Calculated properties

formula	space group	functional	remark	top zone-centre optical mode [cm^-1]
Sn5MgTe6	C2/m	r2SCAN+rVV10	without LO-TO splitting	171